DFT results

DFT-HSE06 run on bixbyite In2O3, F_{O}–Zn_{In} center, charge +1, spin 1/2, on the In site with 6 O at a mean 2.19 Å, about C1 symmetry, nucleus: In with 6 O at 2.12 to 2.26 Å, 3.86 Å from the atom with the most spin finished: e²Qq/h of ¹¹⁵In = 157 MHz, asymmetry parameter η = 0.65, spin-up minus spin-down electron count in the atom's Voronoi cell = -0.004 electrons, s contribution to the site's PAW-sphere spin magnetisation = -0.003 electrons, p-projected spin magnetization within the atom's PAW sphere = -0.003 electrons, integrated d spin density inside the atomic PAW sphere = 0.001 electrons